Calculated properties

wurtzite LaN
functional: AMSET without the carriers' screening of phonons (r2SCAN's bands fitted to HSE06's, with spin-orbit coupling)
mobility of holes at 600 K by AMSET: 5 cm²/(V s)
peak power factor with holes at 600 K by AMSET: 8.0 μW/(cm K²)
Seebeck coefficient with 10¹⁹ holes per cm³ at 600 K by AMSET: 468 μV/K
peak figure of merit with holes at 600 K for an assumed lattice: 0.36
mobility of holes at 600 K by AMSET along the second-best axis: 5 cm²/(V s)
rate at which polar phonons scatter holes in the pure crystal at 600 K: 213.3 per ps

α-CsSb, temperature: 600, carriers: holes, doping: 19
functional: AMSET, without screening, in r2SCAN with spin-orbit coupling
mobility of holes at 600 K by AMSET: 2 cm²/(V s)
Seebeck coefficient with 10¹⁹ holes per cm³ at 600 K by AMSET: 504 μV/K
peak power factor with holes at 600 K by AMSET: 4.8 μW/(cm K²)

Ca6Sn2NF (space group Fm-3m)
functional: AMSET without the carriers' screening of phonons (r2SCAN's bands fitted to HSE06's, with spin-orbit coupling)
mobility of holes at 600 K by AMSET: 126 cm²/(V s)
peak power factor with holes at 600 K by AMSET: 15.7 μW/(cm K²)
Seebeck coefficient with 10¹⁹ holes per cm³ at 600 K by AMSET: 255 μV/K
peak figure of merit with holes at 600 K for an assumed lattice: 0.59
mobility of holes at 600 K by AMSET along the second-best axis: 126 cm²/(V s)
rate at which polar phonons scatter holes in the pure crystal at 600 K: 69.9 per ps

Cd2Ge2AsP3 (space group #5)
functional: AMSET without the carriers' screening of phonons (r2SCAN's bands fitted to HSE06's, with spin-orbit coupling)
mobility of holes at 600 K by AMSET: 126 cm²/(V s)
peak power factor with holes at 600 K by AMSET: 28.5 μW/(cm K²)
Seebeck coefficient with 10¹⁹ holes per cm³ at 600 K by AMSET: 331 μV/K
peak figure of merit with holes at 600 K for an assumed lattice: 0.84
mobility of holes at 600 K by AMSET along the second-best axis: 110 cm²/(V s)
rate at which polar phonons scatter holes in the pure crystal at 600 K: 30.1 per ps

Sr2P2Se6 (space group #14)
functional: AMSET without the carriers' screening of phonons (r2SCAN's bands fitted to HSE06's, with spin-orbit coupling)
mobility of holes at 600 K by AMSET: 1 cm²/(V s)
peak power factor with holes at 600 K by AMSET: 2.3 μW/(cm K²)
Seebeck coefficient with 10¹⁹ holes per cm³ at 600 K by AMSET: 513 μV/K
peak figure of merit with holes at 600 K for an assumed lattice: 0.13
mobility of holes at 600 K by AMSET along the second-best axis: 1 cm²/(V s)
rate at which polar phonons scatter holes in the pure crystal at 600 K: 469.3 per ps

GaAlSb2 (space group R3m)
functional: AMSET without the carriers' screening of phonons (r2SCAN's bands fitted to HSE06's, with spin-orbit coupling)
mobility of holes at 600 K by AMSET: 268 cm²/(V s)
peak power factor with holes at 600 K by AMSET: 43.0 μW/(cm K²)
Seebeck coefficient with 10¹⁹ holes per cm³ at 600 K by AMSET: 327 μV/K
peak figure of merit with holes at 600 K for an assumed lattice: 1.31
mobility of holes at 600 K by AMSET along the second-best axis: 278 cm²/(V s)
rate at which polar phonons scatter holes in the pure crystal at 600 K: 14.6 per ps

MgGeP2 (space group I-42d)
functional: AMSET without the carriers' screening of phonons (r2SCAN's bands fitted to HSE06's, with spin-orbit coupling)
mobility of holes at 600 K by AMSET: 49 cm²/(V s)
peak power factor with holes at 600 K by AMSET: 21.2 μW/(cm K²)
Seebeck coefficient with 10¹⁹ holes per cm³ at 600 K by AMSET: 374 μV/K
peak figure of merit with holes at 600 K for an assumed lattice: 0.66
mobility of holes at 600 K by AMSET along the second-best axis: 43 cm²/(V s)
rate at which polar phonons scatter holes in the pure crystal at 600 K: 54.1 per ps

BaIn2Sb4 (space group Pnma), temperature: 600, bands: hse06, carriers: holes, doping: 19
functional: AMSET without the carriers' screening of phonons (r2SCAN's bands fitted to HSE06's, with spin-orbit coupling)
mobility of holes at 600 K by AMSET: 39 cm²/(V s)
mobility of holes at 600 K by AMSET along the second-best axis: 37 cm²/(V s)
share of polar phonons in the pure crystal's scattering of holes at 600 K: 99 %
rate at which polar phonons scatter holes in the pure crystal at 600 K: 80.6 per ps
mobility with 10¹⁹ holes per cm³ at 600 K by AMSET: 33 cm²/(V s)
conductivity with 10¹⁹ holes per cm³ at 600 K by AMSET: 53 S/cm

LiCd2InTe4 (space group #121)
functional: AMSET without the carriers' screening of phonons (r2SCAN's bands fitted to HSE06's, with spin-orbit coupling)
mobility of holes at 600 K by AMSET: 21 cm²/(V s)
peak power factor with holes at 600 K by AMSET: 10.7 μW/(cm K²)
Seebeck coefficient with 10¹⁹ holes per cm³ at 600 K by AMSET: 381 μV/K
peak figure of merit with holes at 600 K for an assumed lattice: 0.46
mobility of holes at 600 K by AMSET along the second-best axis: 20 cm²/(V s)
rate at which polar phonons scatter holes in the pure crystal at 600 K: 133.3 per ps

ZnInAsS (space group #160)
functional: AMSET without the carriers' screening of phonons (r2SCAN's bands fitted to HSE06's, with spin-orbit coupling)
mobility of holes at 600 K by AMSET: 48 cm²/(V s)
peak power factor with holes at 600 K by AMSET: 9.8 μW/(cm K²)
Seebeck coefficient with 10¹⁹ holes per cm³ at 600 K by AMSET: 294 μV/K
peak figure of merit with holes at 600 K for an assumed lattice: 0.34
mobility of holes at 600 K by AMSET along the second-best axis: 69 cm²/(V s)
rate at which polar phonons scatter holes in the pure crystal at 600 K: 87.8 per ps

Rb2Sn2S3 (space group I213)
functional: AMSET without the carriers' screening of phonons (r2SCAN's bands fitted to HSE06's, with spin-orbit coupling)
mobility of holes at 600 K by AMSET: 18 cm²/(V s)
peak power factor with holes at 600 K by AMSET: 2.6 μW/(cm K²)
Seebeck coefficient with 10¹⁹ holes per cm³ at 600 K by AMSET: 275 μV/K
peak figure of merit with holes at 600 K for an assumed lattice: 0.14
mobility of holes at 600 K by AMSET along the second-best axis: 18 cm²/(V s)
rate at which polar phonons scatter holes in the pure crystal at 600 K: 169.9 per ps

MgBeSn2P4 (space group I-4)
functional: AMSET without the carriers' screening of phonons (r2SCAN's bands fitted to HSE06's, with spin-orbit coupling)
mobility of holes at 600 K by AMSET: 53 cm²/(V s)
peak power factor with holes at 600 K by AMSET: 37.8 μW/(cm K²)
Seebeck coefficient with 10¹⁹ holes per cm³ at 600 K by AMSET: 426 μV/K
peak figure of merit with holes at 600 K for an assumed lattice: 1.03
mobility of holes at 600 K by AMSET along the second-best axis: 55 cm²/(V s)
rate at which polar phonons scatter holes in the pure crystal at 600 K: 52.6 per ps

CuMg2InSe4 (space group #121), temperature: 600, bands: hse06, carriers: holes, doping: 19
functional: AMSET without the carriers' screening of phonons (r2SCAN's bands fitted to HSE06's, with spin-orbit coupling)
mobility of holes at 600 K by AMSET: 8 cm²/(V s)
mobility of holes at 600 K by AMSET along the second-best axis: 9 cm²/(V s)
share of polar phonons in the pure crystal's scattering of holes at 600 K: 95 %
rate at which polar phonons scatter holes in the pure crystal at 600 K: 156.7 per ps
mobility with 10¹⁹ holes per cm³ at 600 K by AMSET: 7 cm²/(V s)
conductivity with 10¹⁹ holes per cm³ at 600 K by AMSET: 11 S/cm

Cd2GeSiP4 (space group #82), temperature: 600, bands: hse06, carriers: holes, doping: 19
functional: AMSET without the carriers' screening of phonons (r2SCAN's bands fitted to HSE06's, without spin-orbit coupling)
mobility of holes at 600 K by AMSET: 57 cm²/(V s)
mobility of holes at 600 K by AMSET along the second-best axis: 51 cm²/(V s)
share of polar phonons in the pure crystal's scattering of holes at 600 K: 93 %
rate at which polar phonons scatter holes in the pure crystal at 600 K: 51.5 per ps
mobility with 10¹⁹ holes per cm³ at 600 K by AMSET: 39 cm²/(V s)
conductivity with 10¹⁹ holes per cm³ at 600 K by AMSET: 62 S/cm

Ga4SnSb2Te (space group I-42m)
functional: AMSET without the carriers' screening of phonons (r2SCAN's bands fitted to HSE06's, with spin-orbit coupling)
mobility of holes at 600 K by AMSET: 246 cm²/(V s)
peak power factor with holes at 600 K by AMSET: 44.1 μW/(cm K²)
Seebeck coefficient with 10¹⁹ holes per cm³ at 600 K by AMSET: 323 μV/K
peak figure of merit with holes at 600 K for an assumed lattice: 1.34
mobility of holes at 600 K by AMSET along the second-best axis: 232 cm²/(V s)
rate at which polar phonons scatter holes in the pure crystal at 600 K: 16.3 per ps

CdGa4As4S (space group #160)
functional: AMSET without the carriers' screening of phonons (r2SCAN's bands fitted to HSE06's, with spin-orbit coupling)
mobility of holes at 600 K by AMSET: 76 cm²/(V s)
peak power factor with holes at 600 K by AMSET: 12.7 μW/(cm K²)
Seebeck coefficient with 10¹⁹ holes per cm³ at 600 K by AMSET: 297 μV/K
peak figure of merit with holes at 600 K for an assumed lattice: 0.40
mobility of holes at 600 K by AMSET along the second-best axis: 113 cm²/(V s)
rate at which polar phonons scatter holes in the pure crystal at 600 K: 40.9 per ps

rock-salt SrSe (space group Fm-3m)
functional: AMSET without the carriers' screening of phonons (r2SCAN's bands fitted to HSE06's, with spin-orbit coupling)
mobility of holes at 600 K by AMSET: 6 cm²/(V s)
peak power factor with holes at 600 K by AMSET: 4.0 μW/(cm K²)
Seebeck coefficient with 10¹⁹ holes per cm³ at 600 K by AMSET: 391 μV/K
peak figure of merit with holes at 600 K for an assumed lattice: 0.20
mobility of holes at 600 K by AMSET along the second-best axis: 6 cm²/(V s)
rate at which polar phonons scatter holes in the pure crystal at 600 K: 373.2 per ps

CuCd2GaTe4 (space group #121)
functional: AMSET without the carriers' screening of phonons (r2SCAN's bands fitted to HSE06's, with spin-orbit coupling)
mobility of holes at 600 K by AMSET: 40 cm²/(V s)
peak power factor with holes at 600 K by AMSET: 16.5 μW/(cm K²)
Seebeck coefficient with 10¹⁹ holes per cm³ at 600 K by AMSET: 367 μV/K
peak figure of merit with holes at 600 K for an assumed lattice: 0.64
mobility of holes at 600 K by AMSET along the second-best axis: 38 cm²/(V s)
rate at which polar phonons scatter holes in the pure crystal at 600 K: 73.7 per ps

SiS2 (space group #14)
functional: AMSET without the carriers' screening of phonons (r2SCAN's bands fitted to HSE06's, with spin-orbit coupling)
mobility of holes at 600 K by AMSET: 4 cm²/(V s)
Seebeck coefficient with 10¹⁹ holes per cm³ at 600 K by AMSET: 561 μV/K
mobility of holes at 600 K by AMSET along the second-best axis: 4 cm²/(V s)
rate at which polar phonons scatter holes in the pure crystal at 600 K: 166.0 per ps
share of polar phonons in the pure crystal's scattering of holes at 600 K: 87 %
conductivity with 10¹⁹ holes per cm³ at 600 K by AMSET: 3 S/cm

BaTe3 (space group #113)
functional: AMSET without the carriers' screening of phonons (r2SCAN's bands fitted to HSE06's, with spin-orbit coupling)
mobility of holes at 600 K by AMSET: 4 cm²/(V s)
peak power factor with holes at 600 K by AMSET: 13.7 μW/(cm K²)
Seebeck coefficient with 10¹⁹ holes per cm³ at 600 K by AMSET: 554 μV/K
peak figure of merit with holes at 600 K for an assumed lattice: 0.62
mobility of holes at 600 K by AMSET along the second-best axis: 4 cm²/(V s)
rate at which polar phonons scatter holes in the pure crystal at 600 K: 277.8 per ps

Ag2GaBS4 (space group #82)
functional: AMSET without the carriers' screening of phonons (r2SCAN's bands fitted to HSE06's, with spin-orbit coupling)
mobility of holes at 600 K by AMSET: 6 cm²/(V s)
peak power factor with holes at 600 K by AMSET: 12.9 μW/(cm K²)
Seebeck coefficient with 10¹⁹ holes per cm³ at 600 K by AMSET: 515 μV/K
peak figure of merit with holes at 600 K for an assumed lattice: 0.52
mobility of holes at 600 K by AMSET along the second-best axis: 8 cm²/(V s)
rate at which polar phonons scatter holes in the pure crystal at 600 K: 195.9 per ps

LaTaO4 (space group Cmc21)
functional: AMSET without the carriers' screening of phonons (r2SCAN's bands fitted to HSE06's, with spin-orbit coupling)
mobility of holes at 600 K by AMSET: 1 cm²/(V s)
peak power factor with holes at 600 K by AMSET: 3.1 μW/(cm K²)
Seebeck coefficient with 10¹⁹ holes per cm³ at 600 K by AMSET: 562 μV/K
peak figure of merit with holes at 600 K for an assumed lattice: 0.17
mobility of holes at 600 K by AMSET along the second-best axis: 0.0 cm²/(V s)
rate at which polar phonons scatter holes in the pure crystal at 600 K: 488.5 per ps

In4S3 (space group #58), temperature: 600, carriers: holes, doping: 19
functional: AMSET, without screening, in r2SCAN with spin-orbit coupling
mobility of holes at 600 K by AMSET: 19 cm²/(V s)
Seebeck coefficient with 10¹⁹ holes per cm³ at 600 K by AMSET: 297 μV/K
peak power factor with holes at 600 K by AMSET: 3.6 μW/(cm K²)

GaAlN2 (space group P3m1)
functional: AMSET without the carriers' screening of phonons (r2SCAN's bands fitted to HSE06's, with spin-orbit coupling)
mobility of holes at 600 K by AMSET: 9 cm²/(V s)
peak power factor with holes at 600 K by AMSET: 10.6 μW/(cm K²)
Seebeck coefficient with 10¹⁹ holes per cm³ at 600 K by AMSET: 472 μV/K
peak figure of merit with holes at 600 K for an assumed lattice: 0.45
mobility of holes at 600 K by AMSET along the second-best axis: 11 cm²/(V s)
rate at which polar phonons scatter holes in the pure crystal at 600 K: 100.7 per ps